compound, space group, system, functional, remark, result
Heusler AlCo2Nb, "Fm-3m, #225", "(110) facet, slab thickness = 6.3 Å", PBEsol, -, "near-Fermi-level density of states (DOS, window half-width ≈ 0.2 eV) 0.843 states/eV per atom; spin polarization P close to the Fermi level -2.94 %"
Ga5AgMg4, "P4/mmm, #123", "(101) facet, slab thickness = 8.9 Å", r²SCAN, -, "near-Fermi-level density of states (DOS, window half-width ≈ 0.2 eV) 0.380 states/eV per atom"
WTaN, "P3m1, #156", "(11-20) facet, slab thickness = 4.6 Å", vdW-DF, -, "near-Fermi-level density of states (DOS, window half-width ≈ 0.2 eV) 0.885 states/eV per atom"
TaCaN2, "R-3m, #166", -, MVS, -, "near-Fermi-level density of states (DOS, window half-width ≈ 0.2 eV) 0.311 states/eV per atom; average band velocity magnitude at EF 6.125 10⁵ m/s"
Ag4SnSe5, I4/m, -, HISS, -, "near-Fermi-level density of states (DOS, window half-width ≈ 0.2 eV) 0.266 states/eV per atom"
Ti6IrCo, I4/mmm, "(100) surface, 10.6 Å film", r²SCAN, doubtful, "near-Fermi-level density of states (DOS, window half-width ≈ 0.2 eV) 0.851 states/eV per atom; spin polarization P close to the Fermi level 11.80 %; max. atomic spin moment ms 1.453 μ_B"
AgNbHf, "P4/nmm, #129", "(100) facet, slab thickness = 8.5 Å", r2SCAN+D3(BJ)-ATM+SOC, -, "near-Fermi-level density of states (DOS, window half-width ≈ 0.2 eV) 0.794 states/eV per atom"
Mo8Nb, "I4/mmm, #139", "(110) facet, slab thickness = 13.3 Å", LDA, -, "near-Fermi-level density of states (DOS, window half-width ≈ 0.2 eV) 0.755 states/eV per atom"